Computed values

At the r2SCAN+rVV10 level, Si2H6 on the 2×1 Ge(100) surface, each dimer half OH- and half H-terminated, with the OH ends all on one side of the row (adsorbed as the whole molecule, 0.78 per square nanometre) (remark: at best metastable, as a reacted form is lower in r2SCAN+rVV10) shows a shortest adsorbate-surface Si(ads)···O(surf) contact (non-bonded) of 2.83 Å, a largest change in silicon-hydrogen bond length on adsorption of 0.014 Å and a maximum adsorption-induced Si–Si bond length change of 0.003 Å.